Computed values

Compound, Symmetry, System, Functional, Remark, Defect concentration for a 10% reduction in lattice thermal conductivity at 300 K [cm^-3], Defect concentration for a 50% reduction in lattice thermal conductivity at 300 K [cm^-3]
4H-SiC, -, "point defect Zn_C, 4H, C(h) site, neutral charge state, 2 unpaired electrons, directionally averaged", r2SCAN + T-matrix and Boltzmann transport, this method missed its lab check; leaves out scattering by the defect's spin or reorientation; may not be converged in the phonon mesh, 9.9e+17, 2.4e+19
C, "Fd-3m, no. 227", "point defect Cl_C, -1 charge state with 2 unpaired e⁻, excluding scattering by free carriers", PBEsol (partly with r2SCAN force constants) + T-matrix and Boltzmann transport, "the same calculation in r2SCAN missed its lab check on dopants that give free carriers; leaves out scattering by the defect's spin or reorientation; from a small supercell, whose images affect the defect strongly; the force constants are rough", 1.2e+18, 1.8e+19